| compound | symmetry | method | result |
|---|---|---|---|
| Cs<sub>3</sub>LaTm<sub>2</sub>Se<sub>6</sub> | C2/m | r2SCAN+rVV10 | density of states effective mass for electrons 1.2 m_e; conduction-band effective DOS at 300 K 3.3e+19 per cm³; energy difference between the first and second conduction bands 0.47 eV; hole effective mass 0.90 m_e; hole density-of-states effective mass 1.6 m_e; effective valence band density of states (300 K) 5.2e+19 per cm³ |
| Tm<sub>6</sub>WO<sub>12</sub> | R-3 | r²SCAN | density of states effective mass for electrons 11 m_e; conduction-band effective DOS at 300 K 9.8e+20 per cm³; energy difference between the first and second conduction bands 0.09 eV; hole effective mass 3.4 m_e; hole density-of-states effective mass 11 m_e; effective valence band density of states (300 K) 9.2e+20 per cm³ |
| O3-KCrS<sub>2</sub> | - | r²SCAN | density of states effective mass for electrons 1.4 m_e; conduction-band effective DOS at 300 K 4.3e+19 per cm³; ΔE to next CB (same spin) 0.52 eV; energy separation to the opposite-spin conduction band minimum 0.28 eV; hole effective mass 2.6 m_e; hole density-of-states effective mass 5.7 m_e |
| Fr5OsO6 | C2/m | r²SCAN | density of states effective mass for electrons 1.8 m_e; conduction-band effective DOS at 300 K 6.3e+19 per cm³; ΔE to next CB (same spin) 0.05 eV; energy separation to the opposite-spin conduction band minimum 0.16 eV; hole effective mass 5.3 m_e; hole density-of-states effective mass 5.8 m_e |
| CsKNa<sub>2</sub>Se<sub>2</sub> | P4mm | r2SCAN+rVV10 | density of states effective mass for electrons 0.28 m_e; conduction-band effective DOS at 300 K 3.6e+18 per cm³; energy difference between the first and second conduction bands 0.96 eV; hole effective mass 1.9 m_e; hole density-of-states effective mass 3.1 m_e; effective valence band density of states (300 K) 1.4e+20 per cm³ |
| K<sub>2</sub>Cu<sub>3</sub>RhF<sub>12</sub> | C2 | r²SCAN | density of states effective mass for electrons 8.3 m_e; conduction-band effective DOS at 300 K 6e+20 per cm³; ΔE to next CB (same spin) 0.80 eV; hole effective mass 37 m_e; hole density-of-states effective mass 18 m_e; effective valence band density of states (300 K) 2e+21 per cm³ |
| Sr<sub>2</sub>CuCrO<sub>3</sub>S | P4/nmm | r²SCAN | density of states effective mass for electrons 4.4 m_e; conduction-band effective DOS at 300 K 2.3e+20 per cm³; ΔE to next CB (same spin) 0.00 eV; hole effective mass 3.9 m_e; hole density-of-states effective mass 6.1 m_e; effective valence band density of states (300 K) 3.8e+20 per cm³ |
| Ca2Pt3O8 | C2/m | r²SCAN | density of states effective mass for electrons 4.1 m_e; conduction-band effective DOS at 300 K 2.1e+20 per cm³; energy difference between the first and second conduction bands 0.37 eV; hole effective mass 5.4 m_e; hole density-of-states effective mass 7.1 m_e; effective valence band density of states (300 K) 4.7e+20 per cm³ |
| C<sub>15</sub>H<sub>14</sub>BrN<sub>2</sub>O<sub>3</sub>V | Pc | r2SCAN+rVV10 | density of states effective mass for electrons 14 m_e; conduction-band effective DOS at 300 K 1.4e+21 per cm³; energy difference between the first and second conduction bands 0.00 eV; hole effective mass 7.8 m_e; hole density-of-states effective mass 13 m_e; effective valence band density of states (300 K) 1.1e+21 per cm³ |
| CuSnF<sub>6</sub> | C2/c | r²SCAN | density of states effective mass for electrons 5.0 m_e; conduction-band effective DOS at 300 K 2.8e+20 per cm³; ΔE to next CB (same spin) 0.01 eV; energy separation to the opposite-spin conduction band minimum 1.89 eV; hole effective mass 8.9 m_e; hole density-of-states effective mass 5.1 m_e |
| CsAlCr<sub>2</sub>O<sub>8</sub> | C2/m | r²SCAN | density of states effective mass for electrons 7.0 m_e; conduction-band effective DOS at 300 K 4.6e+20 per cm³; energy difference between the first and second conduction bands 0.11 eV; hole effective mass 3.1 m_e; hole density-of-states effective mass 4.3 m_e; effective valence band density of states (300 K) 2.3e+20 per cm³ |
| Hf<sub>2</sub>ON<sub>2</sub> | P1 | r²SCAN | density of states effective mass for electrons 0.69 m_e; conduction-band effective DOS at 300 K 1.5e+19 per cm³; energy difference between the first and second conduction bands 0.60 eV; hole effective mass 1.9 m_e; hole density-of-states effective mass 2.7 m_e; effective valence band density of states (300 K) 1.1e+20 per cm³ |
| Ba2ThCd2Sb4 | C2/m | r2SCAN+rVV10 | density of states effective mass for electrons 0.34 m_e; conduction-band effective DOS at 300 K 5e+18 per cm³; energy difference between the first and second conduction bands 0.70 eV; hole effective mass 0.38 m_e; hole density-of-states effective mass 0.66 m_e; effective valence band density of states (300 K) 1.3e+19 per cm³ |
| Na3PrNd2Te6 | C2/m | r2SCAN+rVV10 | density of states effective mass for electrons 1.1 m_e; conduction-band effective DOS at 300 K 3.1e+19 per cm³; energy difference between the first and second conduction bands 0.28 eV; hole effective mass 0.70 m_e; hole density-of-states effective mass 1.3 m_e; effective valence band density of states (300 K) 3.9e+19 per cm³ |
| CaMg30VO32 | P4/mmm | r2SCAN+U | density of states effective mass for electrons 0.26 m_e; conduction-band effective DOS at 300 K 3.3e+18 per cm³; ΔE to next CB (same spin) 1.56 eV; energy separation to the opposite-spin conduction band minimum 0.05 eV; hole density-of-states effective mass 20 m_e; effective valence band density of states (300 K) 2.2e+21 per cm³ |
| K5GaO4 | Pmmn | r²SCAN | density of states effective mass for electrons 0.46 m_e; conduction-band effective DOS at 300 K 7.7e+18 per cm³; energy difference between the first and second conduction bands 1.52 eV; hole effective mass 11 m_e; hole density-of-states effective mass 12 m_e; effective valence band density of states (300 K) 1e+21 per cm³ |